First-principles data

Calculations on SiC3O8 (C2) with HSE06 hybrid DFT (remark: doubtful: it includes the strain energy of another functional's geometry) yield a ΔH_mix relative to SiO2 (P1) and CO2 (P1) of 26.56 meV per atom.